vdW-DF3-opt2 predicts that CaMgIn4O8 (Pm) (remark: doubtful: it relaxed to a cell whose proportions differ from the given one's by over 8%) has a ΔE_mix vs. P21/m CaIn2O4 and P21/m MgIn2O4 of 40.71 meV atom⁻¹.